DFT results

cubic Li2AuTl (F-43m), relaxed using the r2SCAN functional
functional: PBEsol
remark: the lattice has imaginary phonons at 295 K in one or more functionals
mean Fermi velocity: 10.5 ×10⁵ m/s

rock-salt YSe (Fm-3m), relaxed using the r2SCAN functional
functional: LAK
remark: the lattice has imaginary phonons at 295 K in one or more functionals
mean Fermi velocity: 9.17 ×10⁵ m/s

cubic PdHg (P2_13), relaxed using the r2SCAN functional
functional: LAK
mean Fermi velocity: 7.43 ×10⁵ m/s

Hf3AlN (Cmcm), r2SCAN structure, axes a < c < b
functional: HSE06
mean Fermi velocity: 5.88 ×10⁵ m/s

Ni2TaAl (Fm-3m), r2SCAN structure
functional: LAK
remark: the lattice has imaginary phonons at 295 K in one or more functionals
mean Fermi velocity: 4.32 ×10⁵ m/s

BaMgGe (P4/nmm), r2SCAN structure
functional: LAK
remark: its Fermi surface is small, so slight doping could change this greatly
mean Fermi velocity: 4.71 ×10⁵ m/s

hexagonal HfOsGe (P-62m), relaxed using the r2SCAN functional
functional: r2SCAN + SOC
mean Fermi velocity: 5.30 ×10⁵ m/s

hexagonal YAgSi (P-62m), relaxed using the r2SCAN functional
functional: HSE06
mean Fermi velocity: 3.85 ×10⁵ m/s